Compound & Symmetry & Theory & Mean atomic volume [Å³/atom] \\
\hline
SnSi2 & C2/m & PBEsol & 24.2 \\